## rock-salt HfC [Fm-3m], (001) surface, 9.3 Å film
r²SCAN+SOC results
electronic density of states near the Fermi level (within about 0.2 eV): 0.128 states/eV per atom

## HfSTe [P3m1, no. 156], two-dimensional structure, 3-layer slab
PBE+D3(BJ) results
average distance from each atom to its closest neighbor: 2.652 Å
geometric thickness (center to center of the outermost atoms): 15.74 Å
average interlayer distance d: 6.254 Å

## α′-Ag₃In [Pm-3m, no. 221], neutral antisite In on the Ag sublattice (In_Ag), 32-site supercell, μ_Ag at the Ag-rich limit
MACE-MPA-0 (machine-learned potential) results
E_f: 0.40 eV

## GaAlO₃ (gallium aluminum oxide) [R-3, no. 148], Zn-on-Al substitution (Zn_Al), x_Zn = 25%
PBE results
total magnetic moment per cell: 1 μB
largest local spin magnetic moment μ_spin: 0.121 μB

## A15 V₃Ge
LDA results
remark: doubtful
electronic density of states near the Fermi level (within about 0.4 eV): 1.159 states/eV per atom

## MgZnO₂ (magnesium zinc oxide) [R3m, no. 160], (11-20) surface plane, 8.2 Å thin film
PBE results
VBM depth below vacuum: 5.53 eV

## Ga₃PAsSb [Imm2, no. 44], neutral antisite P on the Sb sublattice (P_Sb), 30-atom cell, chemical potentials of the pure elements
r²SCAN+rVV10 results
remark: doubtful: it includes the strain energy of another functional's geometry
E_f: -0.72 eV

## ZrTiO₄ (zirconium titanium oxide) [Pmma, no. 51], (100) surface plane, 5.8 Å thin film
PBEsol results
electron affinity: 4.24 eV

## TiMoC [I-4m2], (100) surface, 6.3 Å film
PBEsol results
electronic density of states near the Fermi level (within about 0.2 eV): 0.784 states/eV per atom

## Ru₂GeSi (001) [P2₁, no. 4], 4.8 Å thin film
PBEsol results
E_vac − E_F: 4.81 eV

## Ni₂B (nickel boride) [I4/mcm, no. 140], neutral N in an interstitial position (Nᵢ), 24-site supercell
PBE results
electronic density of states near the Fermi level (within about 0.4 eV): 0.544 states/eV per atom

## In₂GaSb₃ (indium gallium antimonide) [I-4m2, no. 119]
PET-OMat-S (machine-learned potential) results
Hill shear modulus: 19.42 GPa
Hill-averaged Young's modulus: 49.61 GPa
elastic constant C11: 66.47 GPa
elastic constant C12: 15.55 GPa
elastic constant C13: 28.95 GPa
elastic constant C33: 54.09 GPa

## Co (111) [Fm-3m, no. 225], 8.0 Å thin film
WC results
computed energy gap: 0.00 eV
experiment: bulk Co (A1, Fm-3m): band gap = 0 eV (metallic, no gap)

## Mo4S5Se3 [Pm], neutral H interstitial, 24-atom cell, from the pure elements
LDA results
remark: doubtful: it includes the strain energy of another functional's geometry
E_f: 0.90 eV

## Bi₂Se₃ (bismuth selenide) [Pnma, no. 62], (100) surface plane, 5.8 Å thin film
HSE06@PBE results
computed minimum direct band gap: 1.723 eV
experiment: bulk Bi2Se3 (R-3m): band gap = 0.3 eV (298 K)

## TiO2 [Fd-3m], Cl substituting for O, 1 in 16
r²SCAN results
computed width of the largest electronic gap close to E_F: 3.706 eV
computed HOMO-LUMO gap: 0.000 eV
experiment: undoped TiO2 (phase not stated): band gap = 3.2 eV (pure)

## CsRbH2 [R-3m], (11-20) surface, 6.4 Å film
PBEsol results
E_surf: 0.26 J m-2

## Mg₂Cd₂SeTe₃ [Pmmm, no. 47], neutral antisite Cd on the Mg sublattice (Cd_Mg), 32-atom cell, chemical potentials of the pure elements
PBE results
remark: doubtful: it includes the strain energy of another functional's geometry
E_f: 1.20 eV

## InAs, (110) film, about 9 Å thick
PBE results
electron affinity: 4.00 eV

## HfSSe [P-3m1], Sb substituting for S, 1 in 8
HSE06 results
computed width of the largest electronic gap close to E_F: 0.282 eV
computed HOMO-LUMO gap: 0.000 eV

## Ga₂SeS [P6₃mc, no. 186], two-dimensional structure, 2-layer slab
PBE+D3(BJ) results
computed energy gap: 1.70 eV

## Hg₄TiGeSe₈ [C2, no. 5], neutral Se-site vacancy (V_Se) (site 3 of 4), 28-atom cell, chemical potentials of the pure elements
PET-OMat-S+D3(BJ) (machine-learned potential) results
E_f: 1.69 eV

## La₂Ni₄Si₃Ge [Amm2, no. 38]
LAK results
remark: doubtful: it includes the strain energy of another functional's geometry
formation energy referenced to the I4/mmm phases of LaNi₂Ge₂ and LaNi₂Si₂: -1.402 meV per atom

## Mo₂S₃Se [P3m1, no. 156], neutral Se-site vacancy (V_Se), 24-atom cell, chemical potentials of the pure elements
PBE+D3(BJ) results
E_f: 2.74 eV

## HfSnS₂Se₂ [C2/m, no. 12], two-dimensional structure, 1-layer-thick film
PBE+D3(BJ) results
cleaving energy: 0.35 J m-2

## InGaSe₂ (indium gallium selenide) [R3m, no. 160], Te-on-Se substitution (Te_Se) (next to 3 In), 1-in-14 replacement
r²SCAN+D4 results
remark: doubtful: it includes the strain energy of another functional's geometry
ΔE_sub: 0.68 eV

## rock-salt SrS [Fm-3m], (110) surface, 8.5 Å film
r²SCAN results
VBM depth below vacuum: 4.35 eV

## TiGe₂O₆ [C2, no. 5]
LDA results
remark: doubtful
hole eff. mass (directional harmonic avg.): 3.684 m₀

## CsRbScInF₆ [F-43m, no. 216]
LDA results
remark: doubtful: it includes the strain energy of another functional's geometry
heat of formation: -3.22 eV/atom

## Ge3Si3N8 [P-6], B substituting for Si, 1 in 6
PBE+D3(BJ) results
remark: doubtful: it includes the strain energy of another functional's geometry
ΔE_sub: 2.86 eV

## FeB-type HfSi (100), 6.9 Å thin film
PBE results
E_surf: 2.39 J m-2

## YNi₂Si₂ (yttrium nickel silicide) [I4/mmm, no. 139]
r²SCAN results
electronic density of states near the Fermi level (within about 0.2 eV): 0.583 states/eV per atom